{"compound": "reaction AlH3(N(CH3)3)* → AlH3* + N(CH3)3* on Al/Sc-terminated Al3Sc(111) precovered with 10.3 Sc per nm²", "system": "simulation cell of 1.16 nm² in the surface plane", "method": "rev-vdW-DF2", "remark": "further bonds break past the saddle", "Al-N bond length in the transition state (breaking bond) [angstrom]": 2.82, "magnitude of the TS imaginary frequency with the slab atoms held fixed [cm-1]": 122, "net Bader charge of the adsorbate at the transition state [e]": -1.95, "zero-point energy correction to the forward activation energy [eV]": -0.09}
{"compound": "the reaction Al(N(CH3)2)F2* → AlF2* + N(CH3)2* on Al-terminated Al3Ta(110)", "method": "rev-vdW-DF2", "Al-N bond length in the transition state (breaking bond) [angstrom]": 2.85, "magnitude of the TS imaginary frequency with the slab atoms held fixed [cm-1]": 187, "net Bader charge of the adsorbate at the transition state [e]": -1.20, "zero-point energy correction to the forward activation energy [eV]": -0.04}
{"compound": "Al/Ni-terminated NiAl(110): Al(CH2CHCH2)(N(CH3)2)* -> Al(CH2CHCH2)* + N(CH3)2*", "method": "rev-vdW-DF2", "remark": "the saddle has no imaginary mode on a rigid slab", "Al-N bond length in the transition state (breaking bond) [angstrom]": 4.03, "net Bader charge of the adsorbate at the transition state [e]": 0.10, "zero-point energy correction to the forward activation energy [eV]": -0.06}
{"compound": "the reaction Al(iPr-amd)(C2H5)2* → Al(C2H5)2* + iPr-amd* on Al-terminated θ-CuAl2(001)", "system": "iPr-amd: N,N'-diisopropylacetamidinate", "method": "rev-vdW-DF2", "remark": "the saddle has no imaginary mode on a rigid slab; DFT didn't follow the whole path", "Al-N bond length in the transition state (breaking bond) [angstrom]": 2.03, "net Bader charge of the adsorbate at the transition state [e]": -1.81, "zero-point energy correction to the forward activation energy [eV]": 0.00}
{"compound": "decomposition of adsorbed Al(N(CH3)2)F2 to adsorbed AlF2 and N(CH3)2 fragments on the Al-terminated (110) surface of γ-TiAl", "method": "rev-vdW-DF2", "Al-N bond length in the transition state (breaking bond) [angstrom]": 3.15, "magnitude of the TS imaginary frequency with the slab atoms held fixed [cm-1]": 107, "net Bader charge of the adsorbate at the transition state [e]": -1.46, "zero-point energy correction to the forward activation energy [eV]": -0.05}